{"compound": "tetragonal BaVO2H", "space_group": "P4/mmm", "method": "MACE-MPA-0 (machine-learned potential)", "bulk modulus [GPa]": 97}
{"compound": "WO3", "space_group": "Pbcn", "method": "WC", "calculated minimum direct band gap [eV]": 1.433, "expt.": "WO3 (P21/c): smallest direct gap = 3.5 eV (direct optical gap, photoelectrochemical)"}
{"compound": "tetragonal AgAlZrSe4", "space_group": "I-4", "method": "r2SCAN", "average electron effective mass [m₀]": 0.83}
{"compound": "monoclinic Y6As2SbBi3", "space_group": "C2/m", "system": "1 GPa", "method": "r2SCAN", "maximum distance from Sb to its first-shell neighbors [angstrom]": 3.076, "volumetric change [%]": -1.517}